Simulation summary

formula	case	method	remark	E_rel (refs. bulk P42/mnm rutile and free H₂O, 0 K) [meV per cation]	total energy of the uncleaved crystal relative to that of bulk rutile (space group P42/mnm) [meV per cation]
a free-standing (001) film of 6 cation layers cut from brookite (Pbca) TiO2	indexed on a 9.2 × 5.4 × 5.1 Å cell, with 5 H2O taken up on each face per 50 Å² cell	one-shot HSE06 on r2SCAN+rVV10 orbitals and geometries	not checked against measurements; these methods wrongly put other TiO2 phases below rutile	-112.6	-42.7